Compound & Symmetry & System & Theory & Result \\
\hline
iridium diphosphide & Pbca & - & r2SCAN & volume per atom 15.1 Å3/atom \\
O5 Pb2 W1 & C2/m & - & r²SCAN+U & crystal density 7.98 g/cc; energy above the lowest-energy combination of other phases 9 meV atom⁻¹ \\
Bi2 Li1 Y1 & P4/nmm & - & r2SCAN & crystal density 8.08 g/cc; energy above the lowest-energy combination of other phases 49 meV atom⁻¹; E_coh 3.30 eV atom⁻¹; D(E_F) 0.31 per eV per atom \\
Al4 Rh3 Ru1 & Im-3m & spin-orbit: if heavy & r2SCAN & ρ(300 K) for 8 nm × 8 nm wire (r2SCAN, SOC-corrected where applicable) 25.3 μΩ-cm; κ_el(300 K) 241 W/m-K \\